Computed values

We ran PBE on Sr2RuSnO6 (P4/mcc) and found that its net moment is 0.2 μB/atom.

We ran PBE+U on Zn2Co3NiO8 (R-3m) and found that its net moment is 0.1 μB/atom.

We ran PBEsol on CrFeCoAg (F-43m) and found that its net moment is 1.8 μB/atom.

We ran PBEsol on Fe2NiB (I-4) and found that its net moment is 1.0 μB/atom.